First-principles data

At the r2SCAN + a Boltzmann size-effect model level, body-centered cubic niobium ((111) single crystal, in-plane transport perpendicular to [10-1], fully diffuse surface scattering (p = 0)) (remark: not checked against measurements; the phonons aren't converged) shows an electrical resistivity at T = 295 K for a square cross-section interconnect line with 5 nm width of 27.1 uOhm cm, an electrical resistivity at T = 295 K for a square cross-section interconnect line with 10 nm width of 23.2 uOhm cm and an electrical resistivity at T = 295 K for a square cross-section interconnect line with 20 nm width of 21.3 uOhm cm.
According to r2SCAN + a Boltzmann size-effect model, cubic Laves phase Al2Lu (no grain boundaries, completely diffuse surface scattering, orientation average) (remark: not checked against measurements; its bulk resistivity comes from a calculation that missed its lab check) has an electrical resistivity at T = 295 K for a square cross-section interconnect line with 5 nm width of 49.6 uOhm cm, an electrical resistivity at T = 295 K for a square cross-section interconnect line with 10 nm width of 34.9 uOhm cm, an electrical resistivity at T = 295 K for a square cross-section interconnect line with 20 nm width of 27.4 uOhm cm and an electrical resistivity at T = 295 K for a square cross-section interconnect line with 50 nm width of 23.1 uOhm cm.
At the r2SCAN + SOC + a Boltzmann size-effect model level, half-Heusler MgNiBi (F-43m) (no grain boundaries, completely diffuse surface scattering, orientation average) (remark: not checked against measurements; its bulk resistivity comes from a calculation that missed its lab check) shows an electrical resistivity at T = 295 K for a square cross-section interconnect line with 5 nm width of 37.3 uOhm cm, an electrical resistivity at T = 295 K for a square cross-section interconnect line with 10 nm width of 24.3 uOhm cm, an electrical resistivity at T = 295 K for a square cross-section interconnect line with 20 nm width of 17.8 uOhm cm and an electrical resistivity at T = 295 K for a square cross-section interconnect line with 50 nm width of 14.0 uOhm cm.
At the r2SCAN + a Boltzmann size-effect model level, C49 TiSi2 (Cmcm) ((101) top surface, current in that plane and perpendicular to [10-1], single crystal with fully diffuse surfaces) (remark: not checked against measurements; its bulk resistivity comes from a calculation that missed its lab check) shows an electrical resistivity at T = 295 K for a square cross-section interconnect line with 5 nm width of 136 uOhm cm, an electrical resistivity at T = 295 K for a square cross-section interconnect line with 10 nm width of 86.8 uOhm cm and an electrical resistivity at T = 295 K for a square cross-section interconnect line with 20 nm width of 61.4 uOhm cm.
At the r2SCAN + a Boltzmann size-effect model level, LaNi2Si (R-3m) ((0001) single crystal, in-plane transport perpendicular to [11-20], fully diffuse surface scattering (p = 0)) (remark: not checked against measurements; its bulk resistivity comes from a calculation that missed its lab check) shows an electrical resistivity at T = 295 K for a square cross-section interconnect line with 5 nm width of 25.0 uOhm cm, an electrical resistivity at T = 295 K for a square cross-section interconnect line with 10 nm width of 18.7 uOhm cm and an electrical resistivity at T = 295 K for a square cross-section interconnect line with 20 nm width of 15.4 uOhm cm.
According to r2SCAN + a Boltzmann size-effect model, D022 titanium trialuminide ((100) surface orientation, [010] transport direction, no grain boundaries, purely diffuse surface scattering, D0_22-ordered tetragonal phase) (remark: not checked against measurements; its bulk resistivity comes from a calculation that missed its lab check) has an electrical resistivity at T = 295 K for a square cross-section interconnect line with 5 nm width of 41.0 uOhm cm, an electrical resistivity at T = 295 K for a square cross-section interconnect line with 10 nm width of 25.3 uOhm cm and an electrical resistivity at T = 295 K for a square cross-section interconnect line with 20 nm width of 17.0 uOhm cm.
At the RPBE + a Boltzmann size-effect model level, NbRh3 (P6_3/mmc) (no grain boundaries, completely diffuse surface scattering, orientation average) (remark: not checked against measurements; its bulk resistivity comes from a calculation that missed its lab check) shows an electrical resistivity at T = 295 K for a square cross-section interconnect line with 5 nm width of 31.9 uOhm cm, an electrical resistivity at T = 295 K for a square cross-section interconnect line with 10 nm width of 22.0 uOhm cm, an electrical resistivity at T = 295 K for a square cross-section interconnect line with 20 nm width of 16.9 uOhm cm and an electrical resistivity at T = 295 K for a square cross-section interconnect line with 50 nm width of 13.9 uOhm cm.
According to r2SCAN + a Boltzmann size-effect model, L10 MgIn ((001) single crystal, in-plane transport perpendicular to [100], fully diffuse surface scattering (p = 0)) (remark: not checked against measurements; its bulk resistivity comes from a calculation that missed its lab check) has an electrical resistivity at T = 295 K for a square cross-section interconnect line with 5 nm width of 14.3 uOhm cm, an electrical resistivity at T = 295 K for a square cross-section interconnect line with 10 nm width of 9.61 uOhm cm and an electrical resistivity at T = 295 K for a square cross-section interconnect line with 20 nm width of 7.28 uOhm cm.
According to PBEsol + a Boltzmann size-effect model, D019 MoIr3 (no grain boundaries, completely diffuse surface scattering, orientation average) (remark: not checked against measurements; its bulk resistivity comes from a calculation that missed its lab check) has an electrical resistivity at T = 295 K for a square cross-section interconnect line with 5 nm width of 32.2 uOhm cm, an electrical resistivity at T = 295 K for a square cross-section interconnect line with 10 nm width of 22.7 uOhm cm, an electrical resistivity at T = 295 K for a square cross-section interconnect line with 20 nm width of 17.9 uOhm cm and an electrical resistivity at T = 295 K for a square cross-section interconnect line with 50 nm width of 15.1 uOhm cm.
At the r2SCAN + a Boltzmann size-effect model level, ZrAu3 (Pmmn) ((100) top surface, current along [001], single crystal, fully diffuse surfaces, setting with a < b) (remark: not checked against measurements; its bulk resistivity comes from a calculation that missed its lab check) shows an electrical resistivity at T = 295 K for a square cross-section interconnect line with 5 nm width of 78.3 uOhm cm, an electrical resistivity at T = 295 K for a square cross-section interconnect line with 10 nm width of 60.1 uOhm cm and an electrical resistivity at T = 295 K for a square cross-section interconnect line with 20 nm width of 50.9 uOhm cm.
According to r2SCAN + a Boltzmann size-effect model, Cu2Sb (P4/nmm) ((001) top surface, current along [100], single crystal with fully diffuse surfaces) (remark: not checked against measurements; its bulk resistivity comes from a calculation that missed its lab check) has an electrical resistivity at T = 295 K for a square cross-section interconnect line with 5 nm width of 29.3 uOhm cm, an electrical resistivity at T = 295 K for a square cross-section interconnect line with 10 nm width of 18.9 uOhm cm and an electrical resistivity at T = 295 K for a square cross-section interconnect line with 20 nm width of 13.5 uOhm cm.
According to r2SCAN + a Boltzmann size-effect model, YPd2Si2 (I4/mmm) ((111) surface orientation, [1-10] transport direction, no grain boundaries, purely diffuse surface scattering) (remark: not checked against measurements; its bulk resistivity comes from a calculation that missed its lab check) has an electrical resistivity at T = 295 K for a square cross-section interconnect line with 5 nm width of 47.9 uOhm cm, an electrical resistivity at T = 295 K for a square cross-section interconnect line with 10 nm width of 34.9 uOhm cm and an electrical resistivity at T = 295 K for a square cross-section interconnect line with 20 nm width of 27.8 uOhm cm.
At the r2SCAN + a Boltzmann size-effect model level, L12 ZrIr3 ((111) single crystal, in-plane transport perpendicular to [10-1], fully diffuse surface scattering (p = 0)) (remark: not checked against measurements; its bulk resistivity comes from a calculation that missed its lab check) shows an electrical resistivity at T = 295 K for a square cross-section interconnect line with 5 nm width of 26.1 uOhm cm, an electrical resistivity at T = 295 K for a square cross-section interconnect line with 10 nm width of 17.7 uOhm cm and an electrical resistivity at T = 295 K for a square cross-section interconnect line with 20 nm width of 13.4 uOhm cm.
According to r2SCAN + SOC + a Boltzmann size-effect model, Ta2N (ditantalum nitride) (P-3m1) (no grain boundaries, completely diffuse surface scattering, orientation average) (remark: not checked against measurements; its bulk resistivity comes from a calculation that missed its lab check) has an electrical resistivity at T = 295 K for a square cross-section interconnect line with 5 nm width of 42.4 uOhm cm, an electrical resistivity at T = 295 K for a square cross-section interconnect line with 10 nm width of 31.2 uOhm cm, an electrical resistivity at T = 295 K for a square cross-section interconnect line with 20 nm width of 25.7 uOhm cm and an electrical resistivity at T = 295 K for a square cross-section interconnect line with 50 nm width of 22.6 uOhm cm.
At the r2SCAN + a Boltzmann size-effect model level, 9R Li (R-3m) ((10-10) top surface, current in that plane and perpendicular to [-12-10], single crystal with fully diffuse surfaces) (remark: not checked against measurements) shows an electrical resistivity at T = 295 K for a square cross-section interconnect line with 5 nm width of 32.8 uOhm cm, an electrical resistivity at T = 295 K for a square cross-section interconnect line with 10 nm width of 20.3 uOhm cm and an electrical resistivity at T = 295 K for a square cross-section interconnect line with 20 nm width of 14.2 uOhm cm.
According to r2SCAN + a Boltzmann size-effect model, alpha-Al3Y ((11-20) surface orientation, [0001] transport direction, no grain boundaries, purely diffuse surface scattering) (remark: not checked against measurements; its bulk resistivity comes from a calculation that missed its lab check) has an electrical resistivity at T = 295 K for a square cross-section interconnect line with 5 nm width of 19.0 uOhm cm, an electrical resistivity at T = 295 K for a square cross-section interconnect line with 10 nm width of 14.5 uOhm cm and an electrical resistivity at T = 295 K for a square cross-section interconnect line with 20 nm width of 12.0 uOhm cm.
According to r2SCAN + a Boltzmann size-effect model, beta-brass (CuZn) ((001) surface orientation, [100] transport direction, no grain boundaries, purely diffuse surface scattering) (remark: not checked against measurements; its bulk resistivity comes from a calculation that missed its lab check) has an electrical resistivity at T = 295 K for a square cross-section interconnect line with 5 nm width of 15.7 uOhm cm, an electrical resistivity at T = 295 K for a square cross-section interconnect line with 10 nm width of 9.96 uOhm cm and an electrical resistivity at T = 295 K for a square cross-section interconnect line with 20 nm width of 7.00 uOhm cm.
According to RPBE + a Boltzmann size-effect model, CsCl-type ScCu (no grain boundaries, completely diffuse surface scattering, orientation average) (remark: not checked against measurements; its bulk resistivity comes from a calculation that missed its lab check) has an electrical resistivity at T = 295 K for a square cross-section interconnect line with 5 nm width of 39.4 uOhm cm, an electrical resistivity at T = 295 K for a square cross-section interconnect line with 10 nm width of 28.8 uOhm cm, an electrical resistivity at T = 295 K for a square cross-section interconnect line with 20 nm width of 23.7 uOhm cm and an electrical resistivity at T = 295 K for a square cross-section interconnect line with 50 nm width of 20.9 uOhm cm.
At the r2SCAN + a Boltzmann size-effect model level, A15 trimolybdenum silicide (Pm-3n) ((110) surface orientation, [001] transport direction, no grain boundaries, purely diffuse surface scattering) (remark: not checked against measurements; its bulk resistivity comes from a calculation that missed its lab check) shows an electrical resistivity at T = 295 K for a square cross-section interconnect line with 5 nm width of 33.2 uOhm cm, an electrical resistivity at T = 295 K for a square cross-section interconnect line with 10 nm width of 22.8 uOhm cm and an electrical resistivity at T = 295 K for a square cross-section interconnect line with 20 nm width of 17.6 uOhm cm.
According to r2SCAN + a Boltzmann size-effect model, Ni2B (dinickel boride) (I4/mcm) ((110) surface orientation, [1-11] transport direction, no grain boundaries, purely diffuse surface scattering) (remark: not checked against measurements; its bulk resistivity comes from a calculation that missed its lab check) has an electrical resistivity at T = 295 K for a square cross-section interconnect line with 5 nm width of 28.4 uOhm cm, an electrical resistivity at T = 295 K for a square cross-section interconnect line with 10 nm width of 18.3 uOhm cm and an electrical resistivity at T = 295 K for a square cross-section interconnect line with 20 nm width of 13.3 uOhm cm.
At the r2SCAN + a Boltzmann size-effect model level, YCu2Si2 (I4/mmm) ((100) single crystal, in-plane transport perpendicular to [010], fully diffuse surface scattering (p = 0)) (remark: not checked against measurements; its bulk resistivity comes from a calculation that missed its lab check) shows an electrical resistivity at T = 295 K for a square cross-section interconnect line with 5 nm width of 36.3 uOhm cm, an electrical resistivity at T = 295 K for a square cross-section interconnect line with 10 nm width of 23.1 uOhm cm and an electrical resistivity at T = 295 K for a square cross-section interconnect line with 20 nm width of 16.2 uOhm cm.
According to PBEsol + a Boltzmann size-effect model, ZrNiAl-type HfRuP ((10-11) single crystal, in-plane transport perpendicular to [-12-10], fully diffuse surface scattering (p = 0)) (remark: not checked against measurements; its bulk resistivity comes from a calculation that missed its lab check; the lattice has imaginary phonons at 295 K in one or more functionals; the mean free path is too short for Boltzmann transport to be reliable) has an electrical resistivity at T = 295 K for a square cross-section interconnect line with 5 nm width of 368 uOhm cm, an electrical resistivity at T = 295 K for a square cross-section interconnect line with 10 nm width of 340 uOhm cm and an electrical resistivity at T = 295 K for a square cross-section interconnect line with 20 nm width of 327 uOhm cm.
According to PBEsol + a Boltzmann size-effect model, MoPt2 (Immm) ((110) surface orientation, [1-11] transport direction, no grain boundaries, purely diffuse surface scattering) (remark: not checked against measurements; its bulk resistivity comes from a calculation that missed its lab check; the lattice has imaginary phonons at 295 K in one or more functionals) has an electrical resistivity at T = 295 K for a square cross-section interconnect line with 5 nm width of 52.7 uOhm cm, an electrical resistivity at T = 295 K for a square cross-section interconnect line with 10 nm width of 37.2 uOhm cm and an electrical resistivity at T = 295 K for a square cross-section interconnect line with 20 nm width of 29.5 uOhm cm.
At the RPBE + a Boltzmann size-effect model level, Nb3Be2 (P4/mbm) (no grain boundaries, completely diffuse surface scattering, orientation average) (remark: not checked against measurements; its bulk resistivity comes from a calculation that missed its lab check) shows an electrical resistivity at T = 295 K for a square cross-section interconnect line with 5 nm width of 61.6 uOhm cm, an electrical resistivity at T = 295 K for a square cross-section interconnect line with 10 nm width of 51.7 uOhm cm, an electrical resistivity at T = 295 K for a square cross-section interconnect line with 20 nm width of 47.0 uOhm cm and an electrical resistivity at T = 295 K for a square cross-section interconnect line with 50 nm width of 44.3 uOhm cm.
According to r2SCAN + a Boltzmann size-effect model, Cu2As (P4/nmm) ((111) surface orientation, [1-10] transport direction, no grain boundaries, purely diffuse surface scattering) (remark: not checked against measurements; its bulk resistivity comes from a calculation that missed its lab check) has an electrical resistivity at T = 295 K for a square cross-section interconnect line with 5 nm width of 29.3 uOhm cm, an electrical resistivity at T = 295 K for a square cross-section interconnect line with 10 nm width of 20.5 uOhm cm and an electrical resistivity at T = 295 K for a square cross-section interconnect line with 20 nm width of 16.1 uOhm cm.
At the r2SCAN + a Boltzmann size-effect model level, LaPd2Si2 (I4/mmm) ((111) single crystal, in-plane transport perpendicular to [1-10], fully diffuse surface scattering (p = 0)) (remark: not checked against measurements; its bulk resistivity comes from a calculation that missed its lab check) shows an electrical resistivity at T = 295 K for a square cross-section interconnect line with 5 nm width of 26.1 uOhm cm, an electrical resistivity at T = 295 K for a square cross-section interconnect line with 10 nm width of 18.7 uOhm cm and an electrical resistivity at T = 295 K for a square cross-section interconnect line with 20 nm width of 15.1 uOhm cm.
According to r2SCAN + a Boltzmann size-effect model, η2-CuAl (C2/m) ((010) single crystal, in-plane transport perpendicular to [001], fully diffuse surface scattering (p = 0)) (remark: not checked against measurements; its bulk resistivity comes from a calculation that missed its lab check) has an electrical resistivity at T = 295 K for a square cross-section interconnect line with 5 nm width of 23.9 uOhm cm, an electrical resistivity at T = 295 K for a square cross-section interconnect line with 10 nm width of 16.7 uOhm cm and an electrical resistivity at T = 295 K for a square cross-section interconnect line with 20 nm width of 12.2 uOhm cm.
According to r2SCAN + a Boltzmann size-effect model, fluorite-type PtAl2 (Fm-3m) ((001) top surface, current in that plane and perpendicular to [110], single crystal with fully diffuse surfaces) (remark: not checked against measurements; its bulk resistivity comes from a calculation that missed its lab check) has an electrical resistivity at T = 295 K for a square cross-section interconnect line with 5 nm width of 23.7 uOhm cm, an electrical resistivity at T = 295 K for a square cross-section interconnect line with 10 nm width of 15.0 uOhm cm and an electrical resistivity at T = 295 K for a square cross-section interconnect line with 20 nm width of 10.7 uOhm cm.
According to r2SCAN + a Boltzmann size-effect model, rutile iridium oxide ((001) single crystal, in-plane transport perpendicular to [100], fully diffuse surface scattering (p = 0)) (remark: not checked against measurements; its bulk resistivity comes from a calculation that missed its lab check) has an electrical resistivity at T = 295 K for a square cross-section interconnect line with 5 nm width of 25.9 uOhm cm, an electrical resistivity at T = 295 K for a square cross-section interconnect line with 10 nm width of 16.8 uOhm cm and an electrical resistivity at T = 295 K for a square cross-section interconnect line with 20 nm width of 11.9 uOhm cm.
According to PBEsol + a Boltzmann size-effect model, B19 MoIr (Pmma) (no grain boundaries, completely diffuse surface scattering, orientation average) (remark: not checked against measurements; its bulk resistivity comes from a calculation that missed its lab check) has an electrical resistivity at T = 295 K for a square cross-section interconnect line with 5 nm width of 24.0 uOhm cm, an electrical resistivity at T = 295 K for a square cross-section interconnect line with 10 nm width of 16.8 uOhm cm, an electrical resistivity at T = 295 K for a square cross-section interconnect line with 20 nm width of 13.2 uOhm cm and an electrical resistivity at T = 295 K for a square cross-section interconnect line with 50 nm width of 11.1 uOhm cm.
At the r2SCAN + a Boltzmann size-effect model level, cubic Laves phase ZrMo2 ((110) single crystal, in-plane transport perpendicular to [1-10], fully diffuse surface scattering (p = 0)) (remark: not checked against measurements; its bulk resistivity comes from a calculation that missed its lab check) shows an electrical resistivity at T = 295 K for a square cross-section interconnect line with 5 nm width of 39.0 uOhm cm, an electrical resistivity at T = 295 K for a square cross-section interconnect line with 10 nm width of 25.8 uOhm cm and an electrical resistivity at T = 295 K for a square cross-section interconnect line with 20 nm width of 19.1 uOhm cm.
According to PBEsol + a Boltzmann size-effect model, Cd3In (Pm-3m) ((110) surface orientation, [001] transport direction, no grain boundaries, purely diffuse surface scattering) (remark: not checked against measurements; its bulk resistivity comes from a calculation that missed its lab check; the lattice has imaginary phonons at 295 K in one or more functionals) has an electrical resistivity at T = 295 K for a square cross-section interconnect line with 5 nm width of 25.3 uOhm cm, an electrical resistivity at T = 295 K for a square cross-section interconnect line with 10 nm width of 16.3 uOhm cm and an electrical resistivity at T = 295 K for a square cross-section interconnect line with 20 nm width of 11.9 uOhm cm.